Computed values

When a (2 1 1)-oriented Os3Ge7 surface in Im-3m, No. 229 is calculated with r²SCAN, the work function is 4.60 eV.

When Tb2Ti2O5S2 in I4/mmm, No. 139 is calculated with HSE (remark: 4f levels left out), the calculated least direct gap is 1.91 eV and the calculated band gap with spin-orbit coupling is 1.84 eV.

When MnPdTe4 in C2/m, No. 12 is calculated with r2SCAN+rVV10, the density is 7.33 g/cm³, the energy above competing phases is 24 meV/atom, the cohesive energy is 3.34 eV/atom and the states at Fermi level is 0.39 per eV per atom.

When a (1 0 2)-oriented D0a TaNi3 surface (non-spin-polarized) is calculated with r²SCAN, the surface energy is 2.71 J/m².

When Ag8PbCd3Zn12Ga8S32 in P1, No. 1 is calculated with r2SCANh, the calculated band gap is 2.30 eV.

We ran r²SCAN on a neutral O vacancy in Nd2Zr2O7 in Fd-3m (O-rich) and found that its formation energy is 6.15 eV.

When a (10-10)-oriented HoPdSn surface in P-62m, No. 189 is calculated with r²SCAN, the surface energy is 1.29 J/m².

When AuCu3-type ScPd3 is calculated with r²SCAN, the density is 9.64 g/cm³, the energy above competing phases is -56 meV/atom, the cohesive energy is 4.95 eV/atom and the states at Fermi level is 0.59 per eV per atom.

When a (2 2 1)-oriented LaMg4Al2 surface in P42/mnm, No. 136 is calculated with r²SCAN, the work function is 3.64 eV.

When Na2SnTeO6 in P21/c, No. 14 is calculated with r²SCAN, the net magnetic moment is 0.00 μB per atom.

When a (0 1 1)-oriented CaCo3Si2 surface in Imma, No. 74 is calculated with r²SCAN, the surface energy is 1.86 J/m².

When AgZnGaTe3 in I-42d, No. 122 is calculated with the study of doping limits (r2SCAN+rVV10, against HSE06's band edges), the p-type doping limit above the valence-band top is 0.13 eV and the n-type doping limit below the conduction-band bottom is 0.621 eV.